Computed values

Calculations on tetragonal yttrium gallium aluminum nitride YGa<sub>2</sub>AlN<sub>4</sub> [I-4, No. 82] with GAM yield a directionally averaged hole effective mass (harmonic mean) of 1.841 m₀.

Calculations on ZnPb3S3Se [R3m] with r²SCAN yield a directionally averaged hole effective mass (harmonic mean) of 0.204 m₀.

With r²SCAN, we obtain for orthorhombic ordered Ba<sub>0.75</sub>Ca<sub>0.25</sub>Te [Cmmm, No. 65] a directionally averaged hole effective mass (harmonic mean) of 0.405 m₀.

Calculations on rhombohedral potassium lithium antimonide K<sub>2</sub>LiSb [R3m, No. 160] with LDA yield a directionally averaged hole effective mass (harmonic mean) of 0.388 m₀.

Calculations on orthorhombic ordered Mg<sub>0.75</sub>Hg<sub>0.25</sub>S [Cmmm, No. 65] with EV93 (remark: doubtful) yield a directionally averaged hole effective mass (harmonic mean) of 0.525 m₀.

Calculations on orthorhombic K<sub>2</sub>TlPO<sub>4</sub> [Imm2, No. 44] with mTASK (remark: doubtful) yield a directionally averaged hole effective mass (harmonic mean) of 1.464 m₀.

With PBEsol, we obtain for tetragonal copper zinc chloride Cu<sub>2</sub>ZnCl<sub>4</sub> [P-42m, No. 111] a directionally averaged hole effective mass (harmonic mean) of 1.553 m₀, an arithmetic mean of the Voigt and Reuss shear moduli of 11.53 GPa, an E<sub>VRH</sub> of 30.63 GPa, an elastic tensor component C<sub>11</sub> of 38.40 GPa, an elastic tensor component C<sub>12</sub> of 22.98 GPa and an elastic tensor component C<sub>13</sub> of 26.41 GPa.

With LDA+U, we obtain for hexagonal lithium tantalum oxide LiTaO<sub>2</sub> [P6<sub>3</sub>/mmc, No. 194] a directionally averaged hole effective mass (harmonic mean) of 0.626 m₀.

Calculations on trigonal hafnium vanadium bromide HfVBr<sub>6</sub> [P-31m, No. 162] with HSE06+D3(BJ) (remark: doubtful) yield a directionally averaged hole effective mass (harmonic mean) of 2.842 m₀.

Calculations on tetragonal Ag<sub>2</sub>AlBO<sub>4</sub> [I-4, No. 82] with r²SCAN (remark: doubtful) yield a directionally averaged hole effective mass (harmonic mean) of 2.975 m₀.

Calculations on InGa2AlSb4 [R3m] with r²SCAN+D3(BJ)-ATM (remark: doubtful: the gap is so narrow that the bands may be inverted) yield a directionally averaged hole effective mass (harmonic mean) of 0.070 m₀.

Calculations on trigonal ordered AlP<sub>0.875</sub>As<sub>0.125</sub> [P3m1, No. 156] with LDA yield a directionally averaged hole effective mass (harmonic mean) of 0.402 m₀.